First-principles data

Calculations on NiAu in P4/nmm (at 4 GPa) with r2SCAN yield a volumetric strain of -2.409 %.